DFT results

| Formula | Symmetry | Case | Theory | Remark | Result |
|---|---|---|---|---|---|
| zinc metavanadate | C2 | +1.5% uniaxial strain along [001] | PBEsol | - | maximum distance from V to its first-shell neighbors 1.661 Å |
| SnVS<sub>4</sub> | P2/m | -1.5% biaxial strain in the (100) plane | PBE+D3(BJ) | not the ground state | maximum distance from V to its first-shell neighbors 2.382 Å; (100) out-of-plane strain 1.581 % |